Simulation summary

formula & case & method & remark & core-level Ga 2p3/2 binding-energy shift (relative to the substrate's own line) [eV] \\
\hline
clean (110) surface of GaAs & surface Ga atom (bonded to 3 As, and to O of the adsorbate; 0.5 Å below the adsorbate-free surface's top heavy atom) beside intact adsorbed iPrOH, areal coverage of 0.74 per square nanometer & HSE06 ΔSCF on r2SCAN+rVV10 geometries & its lab check passed, but had no case like this & 0.18 \\